Within HSE06, β-B<sub>4</sub>O<sub>7</sub>Zn is found to have a computed energy band gap of 7.7 eV. CsErMnCl6 in P312 was studied in r2SCAN+U+rVV10 shifted to the HSE06 gap, where its long-wavelength refractive index equals 1.64, its ion-clamped dielectric constant equals 2.70, its refractive index n (λ = 589 nm) equals 1.67, its optical birefringence (λ → ∞) equals 0.005, its birefringence Δn at 589 nm equals 0.006 and its Abbe number (ν<sub>d</sub>) equals 43. Within r2SCAN+U, MgFeVMo3O14 in P21 is found to have a largest sphere-integrated spin magnetic moment of 3.98 μB, a mean spin-splitting energy over the uppermost 1 eV of the occupied bands of 0.009 eV, an average spin splitting in the lowest 1 eV of unoccupied states of 0.004 eV and a stabilization energy of the best altermagnetic state over the best competing magnetic state of -0.2 meV per magnetic atom. Within r²SCAN, As<sub>2</sub>GeSc<sub>4</sub>Se in #10 is found to have an absorption cross section per unit volume of a small sphere in water from 400 to 700 nm of 14 μm²/μm³ and an absorption cross section per unit volume of a small sphere in water from 700 to 1350 nm of 6.2 μm²/μm³. Within r2SCAN+U+rVV10 shifted to the HSE06 gap, double perovskite AgBr<sub>6</sub>Cs<sub>2</sub>Fe is found to have an α<sub>dir</sub>(589 nm) of 0.38 per μm and an ideal solar cell efficiency for a 0.5 μm thick absorber with direct absorption only of 14.0 %. Within r²SCAN, GaRhSr<sub>6</sub> in #38 is found to have an E<sub>f</sub> of -0.2 eV per atom. F<sub>8</sub>GaHg<sub>2</sub>Rb in #2 was studied in r2SCAN shifted to the HSE06 gap, where its long-wavelength refractive index equals 1.61, its ion-clamped dielectric constant equals 2.58, its refractive index n (λ = 589 nm) equals 1.63, its optical birefringence (λ → ∞) equals 0.075, its birefringence Δn at 589 nm equals 0.080 and its Abbe number (ν<sub>d</sub>) equals 44. BNiRh in #43 was studied in r²SCAN, where its electronic DOS at the Fermi energy equals 0.51 per eV per atom. CrN<sub>2</sub> in #194 was studied in HSE06, where its computed energy band gap equals 0.7 eV. Within r2SCAN+rVV10, BaSb2Se4 in P21/c is found to have a conduction-band effective mass of 0.66 m0. CaMgS<sub>8</sub>Sc<sub>4</sub> in #160 was studied in r²SCAN, where its Sc–S nearest-neighbor distance equals 2.48 angstrom, its Mg–S nearest-neighbor distance equals 2.56 angstrom and its Ca–S nearest-neighbor distance equals 2.61 angstrom. Within r2SCAN+rVV10, S<sub>3</sub>TeTi<sub>2</sub> in #6 is found to have a bulk modulus B of 33 GPa.